the 180° domain wall on (11-20) in wurtzite ZnO (the armchair inversion boundary, at +5% biaxial strain across the polar axis) was studied in HSE06 on r2SCAN+rVV10 geometries (remark: not checked against measurements), where its wall energy equals 119.7 mJ/m² and its domain-wall sideways-motion barrier per unit area (entire wall advancing one step) equals 57.9 mJ/m².
substitutional Y on the Zr site with a paired O vacancy at the 180° domain boundary on the (100) plane in polar Pca2₁ ZrO₂ (with the tetragonal pattern reversed and the polar layers in register, charge +1, defect at (0, 0, 0) and (-0.25, -0.25, 0.25) of the non-polar parent's cell, 3-fold O site, one defect per 51 Å² of wall) was studied in HSE06 on r2SCAN+rVV10 geometries (remark: not checked against measurements; the wall slides freely from some places; the wall is held partway through a step, so it depends on the defects' spacing; uncorrected for its images' field, which can attract the wall), where its binding energy of the defect to the domain wall, positive for attraction equals 1.151 eV.
Within DFT (PBEsol), Mo migration by the vacancy mechanism in Rh [Fm-3m] (path: the lowest for long-range travel, on Rh's site, paired with a vacancy of Rh) is found to have a migration energy of 2.08 eV.
the gas-phase dissociative ionization e⁻ + In(MeCp)Me2 → In(MeCp)Me⁺ + CH3 + 2 e⁻ was studied in B2GP-PLYP-D3(BJ)//ωB97X-D3(BJ) (remark: not checked against measurements), where its 0 K thermochemical threshold energy equals 8.17 eV.
A recoiling Si atom in Si [Fd-3m] (bonded to 4 Si, 144-atom cell at 0 K, kicked about 3° off [311], 32° from pointing at a bonded neighbour, on a line that passes 1.2 Å from the Si atom 2.0 Å ahead) was studied in r2SCAN molecular dynamics, where its max. PKA displacement (E_PKA = 20.6 eV) equals 3.90 angstrom, its max. PKA displacement (E_PKA = 22.6 eV) equals 4.82 angstrom and its max. PKA displacement (E_PKA = 24.8 eV) equals 6.02 angstrom.
An O atom (of a hydroxyl; neighbours Zn at 2.00 Å (which has 4 O), Zn at 2.06 Å (4 O), In at 2.26 Å (5 O); H at 1.000 Å; 1.0 Å from the defect) at interstitial H (charge +1; as a hydroxyl; nearest metals Zn at 2.5 Å, In at 2.5 Å, Ga at 2.5 Å, Zn at 2.6 Å and In at 2.7 Å) in amorphous In-Ga-Zn oxide (In:Ga:Zn = 1:3:2) was studied in r2SCAN meta-GGA (remark: such values missed their lab check; a learned potential made the glass), where its ¹⁷O quadrupolar coupling constant C_Q equals -2.77 MHz and its asymmetry η_Q of the quadrupole coupling tensor equals 0.80.
N on O's site in HfZrO4 [Pc] (polar orthorhombic phase, Hf and Zr in alternate (001) planes, charge +2, spin 1/2, on the O site with 2 Hf and 1 Zr at a mean 2.11 Å, about C1 symmetry, nucleus: Zr with 6 O at 2.05 to 2.23 Å and 1 N at 2.22 Å, 2.22 Å from the atom with the most spin) was studied in DD-PBE0 on HSE06 geometries (remark: the isotropic part is numerically unsure by about 3 MHz; the isotropic part lacks core polarization), where its isotropic component of the ⁹¹Zr hyperfine tensor equals 6.13 MHz.
Within r2SCAN meta-GGA, the (0001) I1 intrinsic stacking fault in gallium nitride [P6₃mc, no. 186] (ε_⊥ = −3% (tension positive), energies as enthalpies at the resulting constant normal stress, period 48 Å) (remark: not checked against measurements) is found to have a calculated band gap of the perfect crystal of 2.534 eV.